First-principles data

Q: What does r2SCAN+U, with HSE06's ε∞ give for Be4CuO5 [P-4m2]?
A: The highest zone-centre phonon wavenumber with the longitudinal-optical (LO) correction is 1093 cm-1 and the Reststrahlen band width (Re ε < 0) within 770–1250 cm⁻¹ is 198 cm-1.

Q: What does r2SCAN+U, with HSE06's ε∞ give for TiNiNa2O4 [P2/c]?
A: The highest zone-centre phonon wavenumber with the longitudinal-optical (LO) correction is 701 cm-1 and the static birefringence is 2.80.

Q: What does r2SCAN, with PBEsol+U's ε∞ give for UInBa2S6 [P21/c]?
A: The highest zone-centre phonon wavenumber with the longitudinal-optical (LO) correction is 341 cm-1 and the greatest of the three principal refractive indices is 2.80.

Task: estimate the r2SCAN+U, with HSE06's ε∞ result for Ti4Fe3CaO12 [R3].
Answer: highest zone-centre phonon wavenumber with the longitudinal-optical (LO) correction 785 cm-1 and greatest of the three principal refractive indices 2.41

Q: What does r2SCAN+U, with HSE06's ε∞ give for Cr2Ti2O7 [P-1]?
A: The highest zone-centre phonon wavenumber with the longitudinal-optical (LO) correction is 818 cm-1 and the static birefringence is 1.56.

Task: estimate the r2SCAN+U, with PBEsol+U's ε∞ result for CrBe15O16 [P-4m2].
Answer: highest zone-centre phonon wavenumber with the longitudinal-optical (LO) correction 1097 cm-1 and Reststrahlen band width (Re ε < 0) within 770–1250 cm⁻¹ 234 cm-1

Q: What does r2SCAN+U, with HSE06's ε∞ give for CrAl7Be4O16 [Pm]?
A: The highest zone-centre phonon wavenumber with the longitudinal-optical (LO) correction is 1086 cm-1 and the Reststrahlen band width (Re ε < 0) within 770–1250 cm⁻¹ is 29 cm-1.

Task: estimate the r2SCAN+U, with HSE06's ε∞ result for TiNiCu2O4 [C2/m].
Answer: highest zone-centre phonon wavenumber with the longitudinal-optical (LO) correction 758 cm-1 and static birefringence 4.39

Task: estimate the r2SCAN+U+rVV10, with HSE06's ε∞ result for CuBF5 [C2/m].
Answer: highest zone-centre phonon wavenumber with the longitudinal-optical (LO) correction 1320 cm-1 and summed width of the hyperbolic frequency windows 382 cm-1

Q: What does r2SCAN+U, with HSE06's ε∞ give for MnV5O12 [P2/c]?
A: The highest zone-centre phonon wavenumber with the longitudinal-optical (LO) correction is 895 cm-1 and the greatest of the three principal refractive indices is 2.98.

Task: estimate the r2SCAN+U, with HSE06's ε∞ result for TiMnSiO5 [C2/c].
Answer: highest zone-centre phonon wavenumber with the longitudinal-optical (LO) correction 1031 cm-1

Q: What does r2SCAN+U, with HSE06's ε∞ give for Ti2NiO5 [Cmcm]?
A: The highest zone-centre phonon wavenumber with the longitudinal-optical (LO) correction is 889 cm-1 and the static birefringence is 0.61.

Q: What does r2SCAN+U, with HSE06's ε∞ give for V2TiCrCa4O12 [P-1]?
A: The highest zone-centre phonon wavenumber with the longitudinal-optical (LO) correction is 815 cm-1 and the greatest of the three principal refractive indices is 2.40.

Q: What does r2SCAN+U+rVV10, with HSE06's ε∞ give for PbCu2O3 [Pmmn]?
A: The highest zone-centre phonon wavenumber with the longitudinal-optical (LO) correction is 670 cm-1 and the summed width of the hyperbolic frequency windows is 316 cm-1.

Task: estimate the r2SCAN+U, with HSE06's ε∞ result for VCdO3 [P-1].
Answer: highest zone-centre phonon wavenumber with the longitudinal-optical (LO) correction 827 cm-1 and greatest of the three principal refractive indices 2.39

Task: estimate the r2SCAN+U, with HSE06's ε∞ result for FeGdO3 [R3c].
Answer: highest zone-centre phonon wavenumber with the longitudinal-optical (LO) correction 673 cm-1

Q: What does r2SCAN+U, with HSE06's ε∞ give for HfNiO3 [R3c]?
A: The highest zone-centre phonon wavenumber with the longitudinal-optical (LO) correction is 751 cm-1.

Q: What does r2SCAN, with HSE06's ε∞ give for Y13Gd3O24 [P1]?
A: The highest zone-centre phonon wavenumber with the longitudinal-optical (LO) correction is 623 cm-1.

Task: estimate the r2SCAN+U, with HSE06's ε∞ result for MnTi2O5 [Cmcm].
Answer: highest zone-centre phonon wavenumber with the longitudinal-optical (LO) correction 845 cm-1 and static birefringence 1.03

Task: estimate the r2SCAN, with PBEsol+U's ε∞ result for RuTiYO6 [Pmn21].
Answer: highest zone-centre phonon wavenumber with the longitudinal-optical (LO) correction 853 cm-1 and static birefringence 4.15

Task: estimate the r2SCAN+rVV10, with HSE06's ε∞ result for rambergite (MnS).
Answer: highest zone-centre phonon wavenumber with the longitudinal-optical (LO) correction 355 cm-1

Task: estimate the r2SCAN+U+rVV10, with HSE06's ε∞ result for AlCuF5 [C2/c].
Answer: highest zone-centre phonon wavenumber with the longitudinal-optical (LO) correction 806 cm-1 and summed width of the hyperbolic frequency windows 391 cm-1

Task: estimate the r2SCAN, with HSE06's ε∞ result for ScGd3O6 [Cmc21].
Answer: highest zone-centre phonon wavenumber with the longitudinal-optical (LO) correction 683 cm-1

Task: estimate the r2SCAN+U, with HSE06's ε∞ result for Na4Li2Fe3P4O16 [P-1].
Answer: highest zone-centre phonon wavenumber with the longitudinal-optical (LO) correction 1143 cm-1 and inverse effective dielectric constant (1/ε∞ − 1/ε_0) 0.296

Task: estimate the r2SCAN+U, with HSE06's ε∞ result for SrMn(CO3)2 [R-3].
Answer: highest zone-centre phonon wavenumber with the longitudinal-optical (LO) correction 1561 cm-1 and inverse effective dielectric constant (1/ε∞ − 1/ε_0) 0.277

Q: What does r2SCAN, with HSE06's ε∞ give for Gd2Si2O7 [P21/c]?
A: The highest zone-centre phonon wavenumber with the longitudinal-optical (LO) correction is 1061 cm-1.

Q: What does r2SCAN+U+rVV10, with HSE06's ε∞ give for TiCuF6 [P2/c]?
A: The highest zone-centre phonon wavenumber with the longitudinal-optical (LO) correction is 757 cm-1 and the summed width of the hyperbolic frequency windows is 344 cm-1.